Simulation summary

* PtTeSe2S2 [No. 1]: HSEsol (remark: doubtful: it includes the strain energy of another functional's geometry) energy of mixing from PtTeSe4 and PtTeS4 in the C2/m structure -1.730 meV/atom